[r²SCAN+rVV10 shifted to the HSE06 gap] C₅H₅ON₃ [P1̄, triclinic]: refractive index in the long-wavelength limit = 1.76, high-frequency dielectric constant ε∞ = 3.11, optical constant n at 589 nm = 1.81, optical anisotropy Δn in the long-wavelength limit = 0.444, birefringence at 589 nm = 0.487, Abbe value = 25